Simulation summary

Crystal & Symmetry & System & Theory & Remark & Result \\
\hline
MgCd4Se2Te3 & Cm & - & PBEsol+D3(BJ) & - & hole mass (harmonic mean over directions) 0.209 m_e \\
LiBaBiI3Cl3 & P1 & - & r²SCAN & doubtful & hole mass (harmonic mean over directions) 0.764 m_e \\
Ga3AlIn2As4Sb2 & No. 1 & - & HSE06 & - & hole mass (harmonic mean over directions) 0.122 m_e; energy of mixing from InAl2As2Sb and InGa2As2Sb in the Cm structure -1.897 meV/atom \\
MoSSe & No. 58 & 2D sheet, layer number N = 1 & rVV10 & - & hole mass (harmonic mean over directions) 0.633 m_e \\
VSe2H & R3m & - & r2SCAN+D3(BJ) & - & hole mass (harmonic mean over directions) 2.036 m_e \\
Sn2GeSSe5 & Cm & - & r2SCAN+rVV10 & doubtful & hole mass (harmonic mean over directions) 0.430 m_e \\
HfBaAsPO8 & No. 8 & - & r²SCAN & doubtful & hole mass (harmonic mean over directions) 3.876 m_e \\
SnGeSe2 & No. 14 & - & rVV10 & - & hole mass (harmonic mean over directions) 0.376 m_e \\
GaSc3YN5 & No. 44 & - & PBEsol & - & hole mass (harmonic mean over directions) 0.428 m_e \\
Cd5S4Se & No. 82 & - & PBEsol & - & hole mass (harmonic mean over directions) 0.243 m_e; shear modulus (Hill average) 17.16 GPa; Young's modulus (Hill average) 46.96 GPa; elastic constant C11 77.87 GPa; elastic constant C12 47.33 GPa \\
Zr4I4BrCl3 & No. 1 & - & rVV10 & - & hole mass (harmonic mean over directions) 1.068 m_e; shear modulus (Hill average) 14.38 GPa; Young's modulus (Hill average) 36.56 GPa; highest zone-centre vibration of the computed cell 293.3 cm⁻¹; energy of mixing from ZrICl and ZrIBr in the Cm structure 0.851 meV/atom; Poisson's ratio (Hill average) 0.271 \\
VS2N3Cl2 & P-1 & - & r2SCAN+D3(BJ) & - & hole mass (harmonic mean over directions) 3.820 m_e \\